Calculated properties

With DFT-r2SCAN, we obtain for Ta$_4$IrZn$_3$ (#47) a density of states within about 0.2 eV of the Fermi level of 0.449 states/eV per atom, a shear modulus (Hill average) of 76.94 GPa, a Young's modulus (Hill average) of 204.0 GPa, a Poisson's ratio (Hill average) of 0.326, a longitudinal speed of sound in a polycrystal of 4.510 km/s and a transverse speed of sound in a polycrystal of 2.293 km/s.

With DFT-r2SCAN, we obtain for V$_5$ReFe$_4$ (#123) (remark: doubtful; without LO-TO splitting) a top optical phonon of 321 cm-1.

Calculations on Al$_7$Sb$_5$As$_2$ (#160) (under an applied pressure of 4.5 GPa) with DFT-HSE06 yield a volume of 25.7 Å³/atom.

With PET-OMat-S (machine-learned potential), we obtain for Ba2PdS (Imma) a bulk modulus of 33 GPa.

Calculations on RbNa$_2$VO$_4$ (#121) with PET-MAD-S 1.6 (machine-learned potential) yield a bulk modulus of 47 GPa.

Calculations on Hf$_3$Si$_2$ (#127) with DFT-HSE06 yield a volume of 18.1 Å³/atom.

With DFT-PBEsol, we obtain for Rb$_2$Sn$_2$O$_3$ (#166) ([1$\bar{1}$00]–[0001] shear strain: +2.4%) an energy relative to the unstrained cell of 0.510 meV/atom and a shear stress of 0.299 GPa.

Calculations on cubic Laves phase UAl$_2$ with DFT-PBEsol yield a net moment of 0.76 μB/atom.

With DFT (LDA), we obtain for Zr2VN3 (Immm) (-0.5% uniaxial strain along [100]) a density of states within about 0.2 eV of the Fermi level of 0.519 states/eV per atom, a spin polarisation near the Fermi level of 26.20 % and a largest spin moment on one atom of 1.193 μB.

Calculations on SrPtGa2Si (I4mm) (at 10 GPa) with DFT-r2SCAN yield a lattice constant a of 4.152 Å, a lattice constant c of 10.45 Å, a density of 8.298 g/cm³ and a mean distance to the nearest neighbour of 2.553 Å.

With DFT-PBEsol, we obtain for Ta5Au7 (C2/m) a volume of 16.9 Å³/atom.

Calculations on Sn$_2$Si$_{11}$C (#44) with DFT-HSE06 yield a density of states within about 0.4 eV of the Fermi level of 0.063 states/eV per atom.

With DFT-HSE06, we obtain for KInBr$_3$ (#146) (at the lattice parameters of KInCl$_3$) a calculated band gap of 1.70 eV.

With DFT (LDA), we obtain for C4H10N4O2 (P-1) (at 1 GPa) (remark: doubtful: the cells may differ in a second way, such as a distortion that only some of them made, so their differences needn't come from the stated change) a calculated band gap of 4.61 eV.

With DFT-PBEsol, we obtain for orthorhombic Cd₄Hg₂SeSTe₄ (C222) ((001) in-plane biaxial strain of +0.5%) an energy relative to the unstrained cell of 0.136 meV/atom and a mean in-plane stress, positive in tension of 0.184 GPa.

With DFT-HSE06, we obtain for Rb$_4$HfSe$_4$ (#121) a volume of 50.9 Å³/atom.

With SCAN, we obtain for TiZr$_3$SiGe (#187) a density of states within about 0.2 eV of the Fermi level of 0.271 states/eV per atom.

With MACE-MPA-0 (machine-learned potential), we obtain for Ta$_2$Ti$_3$C$_2$N$_3$ (#156) an energy of formation of -0.91 eV/atom.

Experiment gives unstrained AgAlS2 (chalcopyrite, I-42d) a band gap of 3.13 eV. With DFT-HSE06, we obtain for AgAlS$_2$ (#156) (-0.5% strain applied along the [11$\bar{2}$0] axis) a calculated band gap of 2.85 eV.

Calculations on SrMg$_5$Sn$_2$O (#8) with DFT (LDA) yield a density of states within about 0.2 eV of the Fermi level of 0.328 states/eV per atom.

Calculations on ordered InAs$_{0.5}$P$_{0.5}$ (#26) with DFT-PBEsol yield an energy relative to the Cm order of -2.305 meV/atom.

With BLYP, we obtain for CrCo$_2$Te$_4$ (#12) a net moment of 0.55 μB/atom.

With DFT-PBEsol, we obtain for Co$_5$WSi$_4$ (#123) (remark: without LO-TO splitting) a top optical phonon of 397 cm-1.

Calculations on ordered CdSe₀.₂₅S₀.₂₅Te₀.₅ (I4̄) with DFT-r2SCAN yield an energy of formation of -0.65 eV/atom.

Calculations on Sr2AuAsO6 (C2/m) (-1.5% biaxial strain in the (010) plane) with LMBJ (remark: doubtful) yield a hole mass (harmonic mean over directions) of 2.985 m_e.

Calculations on TaPt$_3$ (#221) (under biaxial strain of +1% in the (110) plane) with DFT-r2SCAN yield a density of 20.08 g/cm³, a mean distance to the nearest neighbour of 2.780 Å, a shortest distance from Ta to its first shell of neighbours of 2.780 Å, a longest distance from Ta to its first shell of neighbours of 2.839 Å and a strain normal to the (110) plane of -1.103 %.

Calculations on Ni3Sn4 (C2/m) (-2.4% uniaxial strain along [100]) with DFT-r2SCAN yield a longest distance from Sn to its first shell of neighbours of 2.916 Å and a mean transverse strain of 0.646 %.

Calculations on Fe$_2$CoNi$_5$ (#47) (ε = +2.4% along [001], all other strain components zero) with PET-OMat-S (machine-learned potential) yield an energy relative to the unstrained cell of 4.758 meV/atom and a uniaxial stress, positive in tension of 5.748 GPa.

Calculations on Pb$_4$GeS$_2$Se$_3$ (#166) (under biaxial strain of -1% in the (11$\bar{2}$0) plane) with DFT-PBEsol yield a volume of 25.5 Å³/atom.

With SOGGA, we obtain for C$_{22}$H$_{10}$Cl$_4$N$_2$ (#2) (under an applied pressure of 4 GPa) a calculated band gap of 1.30 eV.

Calculations on Pm$_2$O$_3$ (#164) with DFT-PBEsol yield a mean electron mass of 0.73 m_e.

With PBEsol+D3(BJ), we obtain for BaSrPb$_2$Zn$_2$N$_4$ (#38) (remark: doubtful: it includes the strain energy of another functional's geometry) an energy of formation of -0.09 eV/atom.